At the DFT (PBEsol) level, MgO in the rock-salt structure with Ca occupying 2 of the 16 Mg sites in the cell (single SQS, relaxed to zero stress) (remark: not checked against measurements) shows an energy relative to 0.875 rock-salt MgO + 0.125 rock-salt CaO of 89.2 meV per formula unit.